Computed values

When a carbon–hydrogen defect pair (C_N–Hᵢ) in Si₂N₂O (disilicon dinitride oxide) (Cmc2₁) (charge 0, C1 symmetry, local vibrational mode: the only one, mainly a stretch of C-H) is calculated with r²SCAN, the v = 0 → 1 transition wavenumber in this mode's one-dimensional anharmonic potential is 2858 1/cm, the first-overtone band position including anharmonicity is 5598 1/cm, the anharmonic fundamental wavenumber with deuterium substituted for hydrogen is 2117 1/cm, the hydrogen-to-deuterium ratio of anharmonic vibrational wavenumbers is 1.350 and the relative anharmonic shift from the harmonic wavenumber is -4.0 %.

We ran r²SCAN on a vacancy–hydrogen defect pair (v_Zr–Hᵢ) in HfZrO₄ (hafnium zirconate) (Pc) (polar orthorhombic phase, Hf and Zr in alternate (001) planes, charge -3, C1 symmetry, local vibrational mode: the highest of 2, mainly a stretch of O-H) and found that its v = 0 → 1 transition wavenumber in this mode's one-dimensional anharmonic potential is 3552 1/cm, its first-overtone band position including anharmonicity is 6938 1/cm, its anharmonic fundamental wavenumber with deuterium substituted for hydrogen is 2618 1/cm, its hydrogen-to-deuterium ratio of anharmonic vibrational wavenumbers is 1.357 and its relative anharmonic shift from the harmonic wavenumber is -4.3 %.